osbornite (TiN) / MS-B86bl / density of states within about 0.2 eV of the Fermi level 0.405 states/eV per atom / mean Fermi velocity 7.371 10⁵ m/s
tetragonal CuAuZnPbSe4 (space group I-4, tetragonal) / r2SCAN / density of states within about 0.2 eV of the Fermi level 0.348 states/eV per atom
tetragonal Nb3Te2 (space group I4/mmm, tetragonal), (001) plane strained biaxially by +2%, remaining dimensions unchanged / MN15-L / density of states within about 0.2 eV of the Fermi level 0.506 states/eV per atom
cubic Ca2AgCd (space group Fm-3m, cubic) / LDA / density of states within about 0.2 eV of the Fermi level 0.830 states/eV per atom / mean Fermi velocity 5.519 10⁵ m/s
tetragonal ScTe (space group P4/nmm, tetragonal) / r2SCAN+SOC / density of states within about 0.2 eV of the Fermi level 0.610 states/eV per atom / mean Fermi velocity 3.834 10⁵ m/s / energy relative to the NiAs type structure 60.16 meV/atom
TaPd6Zn (space group P4/mmm) / HSE06 / density of states within about 0.2 eV of the Fermi level 0.213 states/eV per atom
Heusler ZrNi2In (space group Fm-3m) / AM05 / density of states within about 0.2 eV of the Fermi level 0.800 states/eV per atom / mean Fermi velocity 3.353 10⁵ m/s
SrMg3Cu2 (space group P6/mmm), on the lattice of SrMg3Ag2 / HSE12 / density of states within about 0.2 eV of the Fermi level 0.415 states/eV per atom